Q: What does ωB97X-D3(BJ) give for gaseous Hf(OMe)4(py)⁻ (doublet, anion of: tetramethoxo(pyridine)hafnium)?
A: The largest oxygen–hafnium–oxygen bond angle is 122 deg.